Simulation summary

r2SCAN meta-GGA predicts that the (001) surface of Ti4N5 in I4/m has an E_vac − E_F of 3.85 eV.

r2SCAN, of the electrons alone, at long wavelengths predicts that zircon (ZrSiO4) has a refractive index anisotropy (Δn) of 0.052 and an optical index n of 1.969. In the lab, ZrSiO4 (I41/amd) shows a size of the birefringence of 0.059 (zircon, at 589 nm) and a refractive index of 1.923 (zircon, at 589 nm, approximate).